Calculated properties

r2SCAN run on Zr2IrSi (Amm2) finished: density of states at the Fermi level with spin-orbit coupling = 0.67 per eV per atom, cohesive energy per atom with spin-orbit coupling (SOC) = 6.51 eV per atom
r2SCAN run on Hf4ZnInC2 (P-6m2) finished: density of states at the Fermi level with spin-orbit coupling = 0.42 per eV per atom
r2SCAN run on Ca2SnN2 (Cmce) finished: density of states at the Fermi level with spin-orbit coupling = 0.04 per eV per atom
r2SCAN run on Y2RhSn2 (C2/m) finished: density of states at the Fermi level with spin-orbit coupling = 0.47 per eV per atom
r²SCAN+rVV10 run on Ba2Au2Bi (Immm) finished: density of states at the Fermi level with spin-orbit coupling = 0.38 per eV per atom
r²SCAN+rVV10 run on molybdenum ditelluride (Pmn2_1) finished: density of states at the Fermi level with spin-orbit coupling = 0.20 per eV per atom
r2SCAN run on MnPd4Au (C2/m) finished: density of states at the Fermi level with spin-orbit coupling = 0.43 per eV per atom
r2SCAN run on TiTa3Fe4 (P4/mmm) finished: density of states at the Fermi level with spin-orbit coupling = 0.56 per eV per atom, cohesive energy per atom with spin-orbit coupling (SOC) = 5.80 eV per atom
r2SCAN run on PtCd4 (Im-3m) finished: density of states at the Fermi level with spin-orbit coupling = 0.21 per eV per atom
r2SCAN run on Ni9Ga2Te (P4/mmm) finished: density of states at the Fermi level with spin-orbit coupling = 0.63 per eV per atom
r2SCAN run on UIr2Si2 (P4/nmm) finished: density of states at the Fermi level with spin-orbit coupling = 0.73 per eV per atom
r2SCAN run on Sr2Pt8Ge (Amm2) finished: density of states at the Fermi level with spin-orbit coupling = 0.50 per eV per atom
r²SCAN+rVV10 run on Sr2AuGaP (P2_1/m) finished: density of states at the Fermi level with spin-orbit coupling = 0.30 per eV per atom
r2SCAN run on Y7Sn3C2 (I4/mmm) finished: density of states at the Fermi level with spin-orbit coupling = 0.37 per eV per atom
r2SCAN run on Zr2PtZn (Amm2) finished: density of states at the Fermi level with spin-orbit coupling = 0.82 per eV per atom, cohesive energy per atom with spin-orbit coupling (SOC) = 5.15 eV per atom
r²SCAN+rVV10 run on CoPt3Te8 (C2/m) finished: density of states at the Fermi level with spin-orbit coupling = 0.20 per eV per atom